Computed values

Within PBE, Ti$_{8}$Si$_{7}$Ge [P2/m, No. 10] (uniaxial strain ε = -1.2% along [100]) is found to have a d$_{max}$ from Si to its first coordination shell of 2.854 Å and a ⟨ε$_{⊥}$⟩ of 0.370 %. Within r2SCAN, WNbSi$_{4}$ [Amm2, No. 38] (biaxially strained by +2.4% in the (010) plane) is found to have a d$_{max}$ from Si to its first coordination shell of 3.254 Å and a strain component in the direction normal to (010) of -1.925 %. Ge3Si [C2/m] (+3% uniaxial strain along [001]) was studied in LDA, where its d$_{max}$ from Si to its first coordination shell equals 2.435 Å and its ⟨ε$_{⊥}$⟩ equals -0.573 %. Within r2SCAN, Ge$_{3}$Si$_{5}$ [Cmm2, No. 35] (uniaxial strain ε = +1.6% along [010]) is found to have a d$_{max}$ from Si to its first coordination shell of 2.413 Å and a ⟨ε$_{⊥}$⟩ of -0.309 %. ZrSiO$_{4}$ [Imm2, No. 44] was studied in PBE, where its d$_{max}$ from Si to its first coordination shell equals 1.636 Å. SiGe [Pmma] was studied in PBEsol, where its d$_{max}$ from Si to its first coordination shell equals 2.407 Å. MoW$_{2}$NbSi$_{8}$ [Cmmm, No. 65] (biaxially strained by -3% in the (100) plane) was studied in r2SCAN, where its d$_{max}$ from Si to its first coordination shell equals 2.636 Å and its strain component in the direction normal to (100) equals 1.016 %. GeSi$_{3}$C [Cm, No. 8] (biaxially strained by +2% in the (001) plane) was studied in PBEsol, where its d$_{max}$ from Si to its first coordination shell equals 2.389 Å and its strain component in the direction normal to (001) equals -1.449 %. Within PBE, FeB-type TiSi (uniaxial strain ε = +0.75% along [001]) is found to have a d$_{max}$ from Si to its first coordination shell of 2.775 Å and a ⟨ε$_{⊥}$⟩ of -0.161 %. Within r2SCAN, WMo$_{3}$Si$_{8}$ [Immm, No. 71] is found to have a d$_{max}$ from Si to its first coordination shell of 2.633 Å. Within PBEsol, HfZrGe$_{2}$Si$_{2}$ [C2, No. 5] (uniaxial strain ε = -0.75% along [001]) is found to have a d$_{max}$ from Si to its first coordination shell of 3.418 Å and a ⟨ε$_{⊥}$⟩ of 0.153 %. GeSi5N8 [Pm] (+1.6% uniaxial strain along [100]) was studied in PBE, where its d$_{max}$ from Si to its first coordination shell equals 1.774 Å and its ⟨ε$_{⊥}$⟩ equals -0.424 %. Within PBEsol, NiCo$_{2}$RuSi$_{8}$ [Cmmm, No. 65] (under an applied pressure of 5 GPa) is found to have a d$_{max}$ from Si to its first coordination shell of 2.941 Å and a ΔV/V of -2.501 %. Within PBEsol, GeSi$_{2}$N$_{4}$ [P2$_{1}$/m, No. 11] (biaxially strained by -1% in the (001) plane) is found to have a d$_{max}$ from Si to its first coordination shell of 1.747 Å and a strain component in the direction normal to (001) of 0.777 %. Within PBEsol, Sn$_{4}$Ge$_{3}$Si$_{5}$ [Cm, No. 8] (under an applied pressure of 4 GPa) is found to have a d$_{max}$ from Si to its first coordination shell of 2.589 Å and a ΔV/V of -5.730 %. WGeSi [Ibam] (-2.4% uniaxial strain along [010]) was studied in r2SCAN, where its d$_{max}$ from Si to its first coordination shell equals 2.681 Å and its ⟨ε$_{⊥}$⟩ equals 0.349 %.